Calculated properties

With DFT-HSE06, we obtain for the potassium thallium manganese chloride KTlMnCl4 (P21/m) a sizes of the largest moments within atomic spheres (Mn) of 4.30 μB. With DFT-r2SCAN, we obtain for intermetallic VPd6Au5 (Cmmm) a mean Bader charge (V) of 1.34 e, a mean Bader charge (Pd) of -0.07 e and a mean Bader charge (Au) of -0.19 e. Calculations on SiTe (C2) with r2SCAN+rVV10 yield a bulk modulus of 21 GPa. With DFT-r2SCAN, we obtain for the copper indium titanium sulfide CuInTiS4 (Imma) a sunlight absorbed by an opaque piece of 64 %, a daylight through a 10 nm film of 58 %, a width of hyperbolic range of 0.00 eV and a mean interband ε2 from 800 to 2500 nm of 10. Calculations on the barium strontium aluminum germanide Ba4SrAl5Ge (P-6m2) with DFT-r2SCAN yield a wavelength (dip in reflectance) of 460 nm and a reflectance (dip in reflectance) of 47 %. With r2SCAN+rVV10, we obtain for the thallium copper protactinium selenide Tl2CuPaSe4 (P2/m) a hole mass (along [10−1]) of 0.22 m_e, a hole mass (along b) of 0.44 m_e and a hole mass (at 13° from [101]) of 0.45 m_e. With DFT-r2SCAN, we obtain for intermetallic MgPt3Ga2 (P6/mmm) a calculated band gap with spin-orbit coupling of 0.00 eV. Calculations on Ba4TeSeI2 (P2/m) with r2SCAN+rVV10 yield a field gradient Vzz (Te) of -1.95 ×10²¹ V/m², a field gradient's asymmetry (Te) of 0.97, a field gradient Vzz (Se) of 1.26 ×10²¹ V/m² and a field gradient's asymmetry (Se) of 0.94.